Computed values

Crystal	System	Theory	Ge-Cl distance at the transition state (a bond that the reaction forms) [Å]	Ge-H distance at the transition state (a bond that the reaction forms) [Å]	Cl-H distance at the transition state (a bond that the reaction breaks) [Å]	Ge-Ge distance at the transition state (a bond that the reaction breaks) [Å]	Lower bound on the transition state's imaginary frequency [cm-1]
Ge(100)-(2×1) surface with one OH and one H per dimer (all OH on the same side of the dimer row)	etch step (*Ge)2(*GeH)Ge(OH) + HCl(g) → (*Ge)2GeCl(OH) + *GeH2 (HCl breaking the Ge-Ge dimer bond), reacting Ge with initial Ge–O 1.80 Å and Ge–Ge 2.44, 2.45, 2.51 Å, 2.51 Å bond cleaved, 1.28 nm² supercell	r2SCAN+rVV10	3.12	1.75	1.90	3.04	602